Calculations on the reaction 1/2 O2(g) → O(surface) on initially unpassivated TiN(100) with oxygen adsorbed to an areal density of 22.4 atoms/nm² (surface area of 0.71 nm² per cell) with rev-vdW-DF2//r2SCAN+rVV10 (remark: not checked against measurements; a rebuilt layer, which a real surface needn't reach; the slab may be too thin) yield an integral reaction energy at this coverage, averaged from zero coverage of -2.87 eV and a mean energy of reaction for raising the coverage from 16.8 per nm² to this value of -2.21 eV. With r2SCAN+rVV10, we obtain for the reaction 1/2 F2(g) → F(surface) on initially bare Cu(110), after adsorbing 5.6 F per nm² (0.72 nm² cell) (remark: this method missed its lab check) an integral reaction energy at this coverage, averaged from zero coverage of -3.43 eV and a mean energy of reaction for raising the coverage from 2.8 per nm² to this value of -3.39 eV.